First-principles data

Q: What does r2SCAN+rVV10 give for C9H16N3O5P (P-1)?
A: The nearest neighbours (P–O) is 1.50 Å.

Task: estimate the r2SCAN meta-GGA result for Y₄PdIn₃ (P4/mmm).
Answer: log moment slope with log volume 0.93 and hydrostatic bulk modulus 67.7 GPa

Task: estimate the r2SCAN meta-GGA result for Hf₂FePtBi₂ (I-42d).
Answer: energy above hull 111 meV/atom, cohesive energy 5.01 eV/atom, density 13.48 g/cm³ and formation energy with spin-orbit coupling -0.352 eV/atom

Q: What does r2SCAN meta-GGA give for Sr₃TeO₄Br₂ (Amm2)?
A: The energy above hull is 0.0 meV/atom, the cohesive energy is 4.62 eV/atom, the density is 4.75 g/cm³ and the formation energy with spin-orbit coupling is -2.445 eV/atom.

Task: estimate the r2SCAN meta-GGA result for SrAgAuGa₂ (Imm2).
Answer: calculated band gap with spin-orbit coupling 0.00 eV

Q: What does r2SCAN meta-GGA give for BaCu₅In₂ (Immm)?
A: The electrons per atom (filled shells, Ba 5p) is 6.0, the band centre from the Fermi level (filled shells, Ba 5p) is -13.34 eV, the electrons per atom (filled shells, Cu 3d) is 9.8, the band centre from the Fermi level (filled shells, Cu 3d) is -2.90 eV, the electrons per atom (filled shells, In 5s) is 1.5 and the band centre from the Fermi level (filled shells, In 5s) is -5.36 eV.

Q: What does r2SCAN+U give for La3FeO7 (Cmcm)?
A: The mean Bader charge (La) is 2.15 e, the mean Bader charge (Fe) is 1.96 e and the mean Bader charge (O) is -1.20 e.

Q: What does r2SCAN meta-GGA give for La2MoC2 (P42/mnm)?
A: The states at the Fermi level per eV per atom of its element (La 5d) is 0.42, the states at the Fermi level per eV per atom of its element (La 4f) is 0.10, the states at the Fermi level per eV per atom of its element (Mo 4d) is 0.84 and the states at the Fermi level per eV per atom of its element (C 2p) is 0.16.

Task: estimate the r2SCAN shifted to the HSE06 gap result for Pr3AsS5Cl2 (Cc).
Answer: refractive index at 589 nm (at 28° from c) 2.54, refractive index at 589 nm (along b) 2.55 and refractive index at 589 nm (at 19° from a) 2.60

Q: What does r2SCAN meta-GGA give for PaNiBN (P4/nmm)?
A: The reflectance (450 nm) is 46 %, the reflectance (550 nm) is 47 %, the reflectance (633 nm) is 51 % and the reflectance (650 nm) is 50 %.

Q: What does HSE06 hybrid DFT give for In₂AlCrSe₆ (C2/c)?
A: The calculated band gap is 1.37 eV.

Q: What does r2SCAN meta-GGA give for LaY₂Ag (P4/mmm)?
A: The mean Bader charge (La) is -0.08 e, the mean Bader charge (Y) is 0.99 e and the mean Bader charge (Ag) is -1.80 e.

Q: What does r2SCAN+U give for Sr3Co2O5Cl2 (Imm2)?
A: The largest spin moment within a sphere is 2.80 μB.

Q: What does r2SCAN shifted to the HSE06 gap give for CaAl₂S₄ (Cccm)?
A: The onset of direct absorption at 1 per μm is 5.39 eV, the calculated onset above band gap is 0.55 eV, the onset of direct absorption at 10 per μm is 5.75 eV, the direct absorption at 589 nm is 0.00 per μm and the efficiency of an ideal solar cell 0.5 μm thick by direct absorption is 0.0 %.

Q: What does r2SCAN meta-GGA give for ordered Mg₀.₅Zn₀.₅SiAs₂ (I-4)?
A: The quadrupole coupling size (Zn) is 6.51 MHz, the highest NQR line (Zn) is 1.95 MHz, the field gradient Vzz (As) is -17.8 ×10²¹ V/m², the field gradient's asymmetry (As) is 0.67, the quadrupole coupling size (As) is 134 MHz and the highest NQR line (As) is 71.7 MHz.

Q: What does r2SCAN meta-GGA give for Sr5TaN5 (Pbcm)?
A: The mean electron effective mass is 0.41 m_e.